Calculated properties

- MgSiN2 (P3m1), (11-20) surface, 4.6 Å film: GGA-PBEsol ionization potential 5.2 eV